First-principles data

formula, space group, system, theory, remark, result
beta-Ga₂O₃, -, "Be_Ga–V_O complex, charge +1, at a 4-fold site of Ga and a 3-fold site of O, Cs symmetry, local vibrational mode: the 2nd highest of 2", HSE06 at r2SCAN's lattice, "its lab check passed, but had no case like this", harmonic wavenumber 912 cm-1
Ir(111) (clean), -, "band of the symmetric C-H stretch of CH2 bonded to C and Ir (mixed with the antisymmetric C-H stretch of CH3 bonded to C; one mode per cell) at the reacting site after the step ZnEt2 → ZnEt* + Et*, 1.0 nm² supercell", r2SCAN+rVV10, such values missed their lab check in r2SCAN+rVV10; noisy force constants; the product may have lower forms, harmonic wavenumber 3000 cm-1; anharmonic wavenumber (Morse estimate) 2864 cm-1; harmonic wavenumber with D in place of H 2179 cm-1
Ge, -, "B_Ge–N_Ge complex, at the measured lattice, charge 0, C3v symmetry, local vibrational mode: the highest of 3, 2-fold degenerate", DFT-PBEsol, -, "harmonic wavenumber (64-site cell, one k-point) 633 cm-1"
a-InGaZnO₄ with 6.9 surface OH sites per nm², -, "gain peak (mostly the O-H stretch of OH bonded to Ga and In) in the infrared difference spectrum (after less before, reacting groups only, field normal to the surface, 20 cm-1 line width) of the step O-SiH2(NHtBu)* + H2O → O-SiH2(OH)* + tBuNH2 (earlier: SiH2(NHtBu)2 binds at O-H and loses NHtBu as tBuNH2), 1.2 nm² supercell", r2SCAN+rVV10, "such values missed their lab check in r2SCAN+rVV10; one small patch, and a learned potential made the glass; the product may have lower forms", harmonic wavenumber 3754 cm-1
hydroxylated (0001) surface of α-Al₂O₃ at a bridging OH coverage of 15.3 nm⁻², -, "band of the umbrella of CH3 bonded to N (2 modes per cell) at the reacting site before the step O-H* + O-SiMe2(NMe2)* → (O)2SiMe2* + HNMe2 (earlier: SiMe2(NMe2)2 binds at O-H and loses NMe2 as HNMe2), 1.4 nm² supercell", rev-vdW-DF2, such values missed their lab check in r2SCAN+rVV10, harmonic wavenumber (intensity-weighted mean) 1395 cm-1
o-HfO₂, Pca2₁, "Ti_Hf–Hᵢ complex, charge 0, C1 symmetry, local vibrational mode: the highest of 3, mainly a stretch of O-H", DFT-r2SCAN, -, harmonic wavenumber 3622 cm-1; harmonic wavenumber (D in place of the defect's H) 2633 cm-1; harmonic wavenumber (¹⁸O in place of ¹⁶O at an O 0.97 Å from the defect's H) 3610 cm-1
(101) surface of α-cristobalite SiO₂ with 4.9 Q³ silanols/nm², -, "band of the bend of OH bonded to C and Hf (the lower in wavenumber of 2 such; one mode per cell) at the reacting site after the step O-HfCl3* + glycol → O-HfCl2(OCH2CH2OH)* + HCl (earlier: HfCl4 binds at O-H and loses Cl as HCl), 1.6 nm² supercell", rev-vdW-DF2, "such values missed their lab check in r2SCAN+rVV10; the product may have lower forms; less sure, as it couples to atoms that were held", harmonic wavenumber 429 cm-1
Ru(0001) (clean), -, "band of the antisymmetric C-H stretch of CH3 bonded to N (the 2nd highest in wavenumber of 3 such; 7 modes per cell) at the reacting site after the step Ta(NMe2)5 → Ta(NMe2)4* + NMe2*, 1.0 nm² supercell", r2SCAN+rVV10, such values missed their lab check in r2SCAN+rVV10; the product may have lower forms, harmonic wavenumber (intensity-weighted mean) 3001 cm-1; anharmonic wavenumber (Morse estimate) 2867 cm-1; harmonic wavenumber with D in place of H 2221 cm-1
ordered Hf₀.₅Zr₀.₅O₂, Pc, "Ga_Hf–Si_Hf complex, polar orthorhombic phase, Hf and Zr in alternate (001) planes, charge -1, C1 symmetry, local vibrational mode: the 3rd highest of 3", PBEsol at r2SCAN's lattice, "its lab check passed, but had no case like this", harmonic wavenumber 809 cm-1
cubic O₃Y₂, -, "Si_Y–V_O complex, charge +2, C1 symmetry, local vibrational mode: the 2nd highest of 4", PBEsol at r2SCAN's lattice, "its lab check passed, but had no case like this", harmonic wavenumber 753 cm-1
clean Si(001)-2×1, -, "band of the rock of AsH2 bonded to Si (one mode per cell) at the reacting site after the step AsH3(g) → AsH2* + H* (at the two atoms of one dimer (bare Si and bare C)), 2.4 nm² cell", DFT-PBEsol, the product may have lower forms, harmonic wavenumber 607 cm-1
Mo(110) (clean), -, "band of the rock of CH3 bonded to N (the highest in wavenumber of 4 such; one mode per cell) at the reacting site before the step NMe2* + H* → HNMe2 (earlier: HNMe2 dissociates at a bond to H), 1.1 nm² supercell", rev-vdW-DF2, such values missed their lab check in r2SCAN+rVV10, harmonic wavenumber 1158 cm-1
MgO, -, "B_Mg–V_O complex, charge +2, Cs symmetry, local vibrational mode: the 3rd highest of 4, mostly of atoms other than the defect's B", DFT-r2SCAN, "its lab check passed, but had no case like this", harmonic wavenumber 855 cm-1; harmonic wavenumber (¹⁰B in place of ¹¹B at the defect's B) 856 cm-1
OZn, -, "N_O–V_Zn complex, charge +1, C1 symmetry, local vibrational mode: the 3rd highest of 3, in a phonon gap", HSE06 at r2SCAN's lattice, "its lab check passed, but had no case like this; the defect's name may not fit its relaxed structure", harmonic wavenumber 304 cm-1
O₄SiZr, I4₁/amd, "La_Zr–Hᵢ complex, charge 0, C1 symmetry, local vibrational mode: the 2nd highest of 4, a bend or wag of H across its bond to O", RPBE at r2SCAN's lattice, -, "harmonic wavenumber (96-site cell, one k-point) 1247 cm-1"
otherwise clean Si0.25Ge0.75(001)-2×1, -, "band of the Si-H stretch of SiH bonded to two Ge and Si (2 modes per cell) at the reacting site before the step H* + H* → H2(g) (at the two atoms of one dimer (Si-H and Si-H)), 2.5 nm² supercell", r2SCAN+rVV10, -, harmonic wavenumber (intensity-weighted mean) 2163 cm-1; anharmonic wavenumber (Morse estimate) 2082 cm-1; harmonic wavenumber with D in place of H 1556 cm-1
wurtzite GaN, P63mc, "B on Ga's site next to interstitial Ga, charge 0, Cs symmetry, local vibrational mode: the 3rd highest of 4, in a phonon gap", HSE06 at r2SCAN's lattice, "its lab check passed, but had no case like this", harmonic wavenumber 427 cm-1
2H-S₂W, -, "C_S–V_W complex, 2H polytype, at the measured lattice, charge 0, C1 symmetry, local vibrational mode: the highest of 6", DFT-r2SCAN, -, harmonic wavenumber 819 cm-1; harmonic wavenumber (¹³C in place of ¹²C at the defect's C) 792 cm-1
β-Si3N4(0001) with 6.0 NH2 and 6.0 NH per nm², -, "band of the umbrella of CH3 bonded to C (one mode per cell) at the reacting site after the step N-H* + Si(nPr)(OMe)3 → N-Si(nPr)(OMe)2* + MeOH, 1.5 nm² cell", r2SCAN+rVV10, such values missed their lab check in r2SCAN+rVV10; the product may have lower forms, harmonic wavenumber 1387 cm-1
rutile GeO2, P42/mnm, "Al on Ge's site next to interstitial H, charge 0, C1 symmetry, local vibrational mode: the highest of 4, mainly a stretch of O-H", DFT-r2SCAN, -, harmonic wavenumber 3391 cm-1; harmonic wavenumber (D in place of the defect's H) 2468 cm-1; harmonic wavenumber (¹⁸O in place of ¹⁶O at an O 0.98 Å from the defect's H) 3380 cm-1
"zinc-blende ZnS(110) with 1 ML of H₂S (one per surface Zn), one-third dissociated into SH and H", -, "band of the wag of SH2 bonded to Zn (mixed with the rock of SH2 bonded to Zn; the 2nd highest in wavenumber of 3 such; one mode per cell) at the reacting site after the step S-H* + MoO2Cl2 → S-MoO2Cl* + HCl, 1.2 nm² supercell", r2SCAN+rVV10, the product may have lower forms, harmonic wavenumber 546 cm-1; harmonic wavenumber with D in place of H 396 cm-1
bare W(110), -, "band of the C-H stretch of CH bonded to two C and W (mixed with the C-H stretch of CH bonded to two C and two W; 2 modes per cell) at the reacting site after the step RuCp2 → Ru(C5H5)* + C5H5*, 1.1 nm² cell", rev-vdW-DF2, such values missed their lab check in r2SCAN+rVV10; the product may have lower forms, harmonic wavenumber (intensity-weighted mean) 3066 cm-1
AlN(101̄0) surface with each top-layer Al capped by one OH and each top-layer N by one H, -, "band of the Al-O stretch of OH bonded to Al (mixed with the bend of OH bonded to Al; motion of the slab's own bonds; 4 modes per cell) at the reacting site before the step O-H* + HfCl4 → O-HfCl3* + HCl, 0.9 nm² supercell", rev-vdW-DF2, -, harmonic wavenumber (intensity-weighted mean) 763 cm-1
AsGa, -, "Mg_Ga–Liᵢ complex, charge 0, C2v symmetry, local vibrational mode: the 4th highest of 6", DFT-r2SCAN, -, harmonic wavenumber 350 cm-1; harmonic wavenumber (⁶Li in place of ⁷Li at the defect's Li) 351 cm-1; harmonic wavenumber (²⁶Mg in place of ²⁴Mg at the defect's Mg) 340 cm-1